Computed values

[r²SCAN] ZnPtRhCa₂ [Imm2], (0 1 1) facet, Pt-terminated, with Ca beneath and, on the other side, Zn-terminated, with Rh beneath: mean surface energy = 1.09 J/m², mean tensile surface stress averaged over directions = 0.5 N/m
[r2SCAN+rVV10] Cd₂GeSiAs₄ [I4̄], (0 0 1) facet, terminated by half a plane of As, with CdGe beneath, from the bulk band edges: electron affinity = 4.53 eV
[r²SCAN] RhLaGe₂ [Cmcm], (0 0 1) facet, RhLaGe2-terminated, with RhLaGe2 beneath: outer atoms move out from slab middle (La) = -0.17 Å, outer atoms move out from slab middle (Rh) = -0.04 Å
[r2SCAN+rVV10 with HSE06 band edges] AlYBa₂Se₅ [P1̄], Si_Al center, in the growth that favours it most: formation energy with Fermi level at valence band top (charge +1) = -1.07 eV, formation energy with Fermi level at valence band top (charge -1) = 3.81 eV, formation energy with Fermi level at valence band top (charge -2) = 6.91 eV
[HSE06] α-quartz silicon(IV) oxide [P3₂21], Hᵢ–Ga_Si center: transition level above valence band (+1/0) = 0.21 eV, transition level below conduction band (+1/0) = 7.57 eV, transition level above valence band (0/-2) = 6.54 eV, transition level below conduction band (0/-2) = 1.24 eV
[r2SCAN with HSE06 band edges] Rb₂WO₄ (dirubidium tungstate) [C2/m], Rbᵢ center (remark: further charges may be stable): unpaired electrons (charge +1) = 0.00, unpaired electrons (charge 0) = 1
[r2SCAN+rVV10 with HSE06 band edges] ScAgP₂Se₆ [P3̄1c], S_Se center, in the growth that favours it most (remark: further charges may be stable): formation energy with Fermi level at valence band top (charge 0) = 0.04 eV
[r2SCAN with HSE06 band edges] spodumene (AlLiSi₂O₆), F_O center, site 8f at 0.13 0.27 0.7: transition level above valence band (+1/-1) = 5.95 eV, transition level below conduction band (+1/-1) = 1.60 eV